[DFT-r2SCAN] In3Sn (Pm-3m): unit-cell edge length a = 4.739 Å, ρ = 7.228 g cm⁻³, ⟨d_NN⟩ = 3.351 Å, shortest nearest-neighbor distance = 3.351 Å
[DFT-r2SCAN] Mg3Se2Te (Cm): incompressibility = 45 GPa
[r2SCAN+rVV10] (010) Cd4HgS4Se surface (Cm), film 6.2 angstroms in thickness: surface formation energy = 0.54 J/m^2
[PBEsol+D3(BJ)] SrLaAgS2Te (Cmcm), neutral Te-on-S antisite, 36-atom cell, from the pure elements (remark: doubtful: it includes the strain energy of another functional's geometry): formation enthalpy = 0.88 eV
[DFT-HSE06] InSnSb (P3m1), Pb incorporated on the In sublattice (Pb_In), 1 out of 9 (remark: doubtful: it includes the strain energy of another functional's geometry): substitutional energy = 0.30 eV
[EV93] (110) Ca3Pd4Bi2 surface (C2/m), film 8.4 angstroms in thickness: N(E) within ~0.2 eV of E_F = 0.469 states/eV per atom
[DFT-r2SCAN] ordered Sc2Te2.5Se0.5 (C2): harmonic mean of the directional hole effective masses = 0.222 m_0, energy of mixing ΔE_mix (reference states: Sc2Te3 and Sc2Se3, both in space group R-3c) = 14.01 meV per atom
[r2SCAN+rVV10] Sc3In3Al2N8 (P3m1), neutral O interstitial (O_i), relative to the pure elements, supercell of 32 atoms: formation enthalpy = 0.16 eV
[OFR2] InAl8 (I4/mmm): N(E) within ~0.2 eV of E_F = 0.424 states/eV per atom
[MACE-MPA-0 (machine-learned potential)] Pb2SnSTeSe (Cmcm): highest phonon frequency at q = 0 for the cell used in the calculation = 197.8 cm^-1
[PBEsol+D3] KAuCl2 (P63/mmc), Te incorporated on the Cl sublattice (Te_Cl), 1 out of 16: calculated max. energy gap near E_F = 2.352 eV, calculated E_LUMO − E_HOMO = 0.000 eV
[sX-LDA] RbAgS3, slab cut parallel to the (001) plane, thickness: approx. 10 Å, indexing: ordered cell, substitution: Se for outermost S: calculated bandgap energy = 1.99 eV
[DFT-HSE06] V2TiGa2 (P4/mbm): N(E) within ~0.4 eV of E_F = 0.579 states/eV per atom
[DFT-PBEsol] Ta4SnC2As (P-6m2), neutral Sn-on-As antisite defect (Sn_As), relative to the pure elements, supercell of 32 atoms: formation enthalpy = 1.85 eV
[DFT-PBEsol] Ca8SnPbO10 (P4): mean atomic volume = 14.3 A^3/atom
[DFT-r2SCAN] In2Al4As5Sb (P3m1), Ga incorporated on the Al sublattice (Ga_Al) (site 2 of 4), 1 out of 16: substitutional energy = 0.41 eV
[DFT-HSE06] Hf4NbN5 (I4/m): N(E) within ~0.2 eV of E_F = 0.205 states/eV per atom
[MS1] TiNbMn4 (P-3m1) (remark: doubtful: the cells may be in different spin or electronic states, so their differences needn't come from the stated change): N(E) within ~0.4 eV of E_F = 1.280 states/eV per atom
[DFT-PBEsol] CsKCd2Sb2 (P-3m1): incompressibility = 23 GPa
[DFT-r2SCAN] Sc3Mn2CuPb3 (Amm2): N(E) within ~0.4 eV of E_F = 0.539 states/eV per atom, spin polarization near E_F = -46.67 %, maximum atom-resolved spin moment = 3.732 Bohr magnetons
[PBEsol+SOC] HfPd6In (P4/mmm), neutral In vacancy (V_In), 32 atoms/cell: N(E) within ~0.4 eV of E_F = 0.679 states/eV per atom
[DFT-r2SCAN] Y3WHf3N8 (R-3m): formation energy per atom = -1.74 eV per atom
[DFT-HSE06] SrLaSi4 (I-4m2), neutral Sr vacancy, 30-atom cell, from the pure elements (remark: doubtful: it includes the strain energy of another functional's geometry): formation enthalpy = 3.06 eV
[DFT-PBEsol] Ba3Au, slab cut parallel to the (11-20) plane, slab thickness of about 14 Å: calculated bandgap energy = 0.00 eV
[DFT-PBEsol] (10-10) Sc3PdAl3Si2 surface (P-62m), film 11.4 angstroms in thickness: work function φ = 3.36 eV
[r2SCAN+SOC] ScPdZn4 (F-43m): N(E) within ~0.4 eV of E_F = 0.620 states/eV per atom
[rVV10] YPSe4 (P-1), two-dimensional crystal, thickness of 2 layers: m_e* = 0.75 m_0
[DFT-HSE06] (001) YAgS2 surface (P-421m), film 12.2 angstroms in thickness: ⟨d_NN⟩ = 2.610 Å, film thickness measured between the outermost atomic centers = 10.44 Å, shortest nearest-neighbor distance = 2.569 Å
[PBEsol+DMFT] VZnGa2, slab cut parallel to the (100) plane, slab thickness of about 9 Å: highest long-lived on-site d-electron moment in the paramagnetic (PM) phase = 2.402 Bohr magnetons, largest instantaneous d-shell magnetic moment = 2.945 Bohr magnetons
[DFT-PBEsol] SrHfO3 (Cmcm), In incorporated on the Sr sublattice (In_Sr) (4-fold site), 1 out of 8: substitutional energy = 5.22 eV
[DFT-r2SCAN] Co3Ga2Ge (Cmmm), Al substituting for Ge, 1 in 4: N(E) within ~0.4 eV of E_F = 0.412 states/eV per atom, spin polarization near E_F = 24.36 %, total spin moment m_s of the cell = 6.997 Bohr magnetons, maximum atom-resolved spin moment = 0.722 Bohr magnetons
[DFT-PBEsol] Sc5Pd4Al (P4/mmm), (110) surface, 7.0 Å film: N(E) within ~0.2 eV of E_F = 0.722 states/eV per atom